We ran r2SCAN+rVV10 on amorphous silicon germanium phosphorus oxide (Ge/(Si+Ge+P) = 0.12, P/(Si+Ge+P) = 0.08) (remark: a learned potential made the glass) and found that its density ρ is 2.389 g/cm³, its modulus of elasticity in tension is 61.8 GPa, its avg. CN of cations is 4.01, its bond length (mean) is 1.629 Å and its per-atom formation energy is -2.75 eV per atom.
We ran r2SCAN+rVV10 on amorphous SnGaGeOx (Sn:Ga:Ge = 61:32:7) (remark: a learned potential made the glass) and found that its density ρ is 6.151 g/cm³, its modulus of elasticity in tension is 126 GPa, its avg. CN of cations is 5.45, its bond length (mean) is 2.009 Å and its per-atom formation energy is -1.80 eV per atom.
When amorphous Ge–Si–Se (17 at.% Ge, 42 at.% Si and 41 at.% Se) is calculated with r2SCAN+rVV10 (remark: a learned potential made the glass), the density ρ is 3.698 g/cm³, the modulus of elasticity in tension is 44.5 GPa, the CN_avg is 3.17, the bond length (mean) is 2.366 Å and the per-atom formation energy is -0.132 eV per atom.
When amorphous Sn58Zn42 oxide is calculated with DFT (r2SCAN) (remark: a learned potential made the glass), the static relative permittivity is 15.8.
We ran r2SCAN+D3 on amorphous Ge–Te–Se (37 at.% Ge, 23.9 at.% Te and 39.1 at.% Se) (remark: a learned potential made the glass) and found that its ΔE_form is -0.0869 eV per atom.
We ran r2SCAN with HSE06's shift on amorphous HfZrAlOx (Hf:Zr:Al = 39:39:22) (remark: a learned potential made the glass) and found that its theoretical E_Tauc is 5.34 eV and its index of refraction at 633 nm is 2.052.
We ran r2SCAN+rVV10 on amorphous Si0.444N0.556:H (28 at.% H, 2.031 g/cc) (remark: a learned potential made the glass) and found that its modulus of elasticity in tension is 86.6 GPa, its bond length (mean) is 1.749 Å, its per-atom formation energy is -0.737 eV per atom and its P is -1.3 GPa.
When amorphous Ga–Si–Te (6 at.% Ga, 17 at.% Si and 77 at.% Te) is calculated with a learned potential, the density ρ is 4.905 g/cm³, the number density of atoms is 27.55 atoms/nm³ and the ⟨CN⟩ is 2.573.
When amorphous Ge–Si–Te–Se (40 at.% Ge, 7 at.% Si, 39.2 at.% Te and 13.8 at.% Se) is calculated with hybrid DFT (HSE06) (remark: a learned potential made the glass), the theoretical bandgap without tail states is 1.46 eV.
We ran r2SCAN+rVV10 on amorphous Si71Al29 oxide (remark: a learned potential made the glass) and found that its density ρ is 2.374 g/cm³, its modulus of elasticity in tension is 74.1 GPa, its avg. CN of cations is 4.05, its bond length (mean) is 1.662 Å and its per-atom formation energy is -3.00 eV per atom.
When amorphous Hf-Al-Zr-O-N (cation ratio Hf:Al:Zr = 36:35:29, N/(N+O) = 0.38) is calculated with r2SCAN with HSE06's shift (remark: a learned potential made the glass), the theoretical E_Tauc is 3.69 eV and the index of refraction at 633 nm is 2.277.
We ran r2SCAN with HSE06's shift on amorphous Al-Hf-Zr-O-N (cation ratio Al:Hf:Zr = 41:36:23, N/(N+O) = 0.38) (remark: a learned potential made the glass) and found that its theoretical E_Tauc is 3.70 eV and its index of refraction at 633 nm is 2.239.